Simulation summary

Compound; System; Theory; Remark; Isotropic ⁷³Ge hyperfine coupling a [MHz]; Axial ⁷³Ge hyperfine coupling b (A∥ = a + 2b) [MHz]
zinc-blende Si0.5Ge0.5; Hg_{Si} center, an ordered alloy, charge 0, spin 1, about C3v symmetry, nucleus: Ge with 3 Si at 2.37 Å and 1 Hg at 2.49 Å, 4.23 Å from the atom with the most spin; DD-PBE0 on HSE06 geometries; "the ground state is unsure; the isotropic part lacks core polarization"; 4.58; 0.42
diamond-cubic Ge; Co_{Ge} center, at the measured lattice, charge -1, spin 1, about C3v symmetry, nucleus: Ge with 1 Co at 2.36 Å and 3 Ge at 2.43 to 2.47 Å, 2.36 Å from the atom with the most spin, mean of 3 alike; HSE06; "sensitive to the k-mesh; the isotropic part lacks core polarization"; -10.6; 0.75